Simulation summary

PBEsol ΔSCF on HSE06 geometries predicts that a Si atom (bonded to 1 O at 1.67 Å, 2 Si at 2.36 to 2.37 Å and 1 Hf at 2.79 Å; 1.3 Å from the defect's centre; 0.4 Å into the Si from the interface) at an O vacancy (charge 0; 0.4 Å into the amorphous HfSiO4 from the interface) in a stack of Si(001) with an overlayer of HfSiO$_{4}$ (remark: atoms' shifts narrowly missed their lab check; one small model of the interface; the frozen core made Si's shifts 12% too large in test molecules) has a Si 2p core-level shift relative to the same atom in the defect-free structure of -0.93 eV, a Si 2p core-level shift in the initial-state approximation, with respect to the same atom in the absence of the defect of -0.61 eV and a core-hole screening contribution to the Si 2p shift with respect to the same atom in the absence of the defect of -0.32 eV.

r2SCAN ΔSCF on HSE06 geometries gives a Si atom (bonded to 3 Si at 2.35 to 2.54 Å; 2.1 Å from the defect's centre; 6.2 Å into the Si0.75Ge0.25 from the interface) at a Ge vacancy (charge 0; 7.7 Å into the Si0.75Ge0.25 from the interface) in a stack of SiO2 on Si0.75Ge0.25(001) strained to Si (remark: atoms' shifts narrowly missed their lab check; one small model of the interface; the alloy is an ordered stand-in; the frozen core made Si's shifts 12% too large in test molecules) a Si 2p core-level shift relative to the same atom in the defect-free structure of -0.08 eV.

PBEsol ΔSCF on HSE06 geometries predicts that a Si atom (bonded to 1 H at 1.81 Å and 3 C at 1.84 to 1.86 Å; bonded to the added H; 5.9 Å into the 4H-SiC from the interface at the Si face (0001) of 4H-SiC) at interstitial H (charge +1; 4.5 Å into the 4H-SiC from the interface at the Si face (0001) of 4H-SiC) in a stack of SiO2 on the polar faces of 4H-SiC (model 3) (remark: atoms' shifts narrowly missed their lab check; one small model of the interface; the frozen core made Si's shifts 12% too large in test molecules) has a Si 2p binding energy minus its average over interior sites of the 4H-SiC without the defect of 0.97 eV, a Si 2p core-level shift in the initial-state approximation, relative to the average for atoms inside the 4H-SiC in the absence of the defect of 1.03 eV and a final-state (FS) part of the silicon 2p photoemission line shift from the interior average of the 4H-SiC in the absence of the defect of -0.06 eV.

HSE06 ΔSCF predicts that a Si atom (bonded to 4 Si at 2.35 to 2.62 Å; 2.1 Å from the defect's centre; 0.7 Å into the Si from the interface) at a Si vacancy (charge -2; 2.0 Å into the Si from the interface) in a stack of heteroepitaxial Si$_{0.5}$Ge$_{0.5}$ on Si(001) constrained to the substrate's in-plane lattice constant (remark: atoms' shifts narrowly missed their lab check; one small model of the interface; the frozen core made Si's shifts 12% too large in test molecules) has a Si 2p core-level shift relative to the same atom in the defect-free structure of -0.85 eV.

HSE06 ΔSCF gives a Si atom (bonded to 1 O at 1.64 Å, 1 N at 1.71 Å and 2 Si at 2.29 to 2.34 Å; bonded to the added N; 2.5 Å into the Si from the interface) at a regular Si-Si bond with added NH (charge 0; 1.2 Å into the Si from the interface) in a stack of model 3 of the SiO$_{2}$/Si(001) interface (remark: atoms' shifts narrowly missed their lab check; one small model of the interface; the frozen core made Si's shifts 12% too large in test molecules) a silicon 2p core-electron binding energy relative to its average inside the Si with the defect absent of 0.98 eV.